trigonal Au3Sb2 (10-11) (P-3m1, trigonal), film thickness 9.5 Å
functional: GGA-PBEsol
electronic DOS in a window of about ±0.2 eV centered on the Fermi energy: 0.438 states/eV per atom

tetragonal Zr4PtCu (P4/mmm, tetragonal)
functional: GGA-PBEsol
electronic DOS in a window of about ±0.2 eV centered on the Fermi energy: 0.647 states/eV per atom
Voigt–Reuss–Hill shear modulus: 49.99 GPa
Young's modulus (Voigt–Reuss–Hill average): 133.2 GPa
C11: 204.8 GPa
C12: 87.06 GPa
C13: 113.1 GPa

tetragonal Ba4Zn4N (I4/mmm, tetragonal), neutral nitrogen-site vacancy (V_{N}), 36-atom supercell, elemental reference states
functional: r²SCAN
ΔE_f: 1.29 eV

tetragonal CeIr2Sn2 (P4/nmm, tetragonal)
functional: TASK
electronic DOS in a window of about ±0.2 eV centered on the Fermi energy: 0.706 states/eV per atom
spin polarisation near the Fermi level: 40.12 %
largest local magnetic moment (spin contribution): 0.885 μ_B

tetragonal ZrPd2Ag (110) (P4/mmm, tetragonal), film thickness 4.8 Å
functional: r²SCAN
mean nearest-neighbour distance: 2.674 Å
slab thickness between the outermost nuclei: 2.793 Å
minimum distance between any two atoms: 2.630 Å

trigonal CsNa5Bi2 (11-20) (P3m1, trigonal), film thickness 5.4 Å
functional: GGA-PBEsol
ionization potential (IP): 2.53 eV

monoclinic Cd4ZnSeTe4 (Cm, monoclinic), neutral cadmium-site vacancy (V_{Cd}) (site 2 of 4), supercell of 30 atoms
functional: HSE06
theoretical maximum gap around the Fermi energy: 1.640 eV
theoretical HOMO-LUMO gap: 0.000 eV

monoclinic Ga4AlAs5 (010) (Cm, monoclinic), film thickness 4.0 Å
functional: MACE-MPA-0 (machine-learned potential)
surface energy per unit area: 0.55 J/m2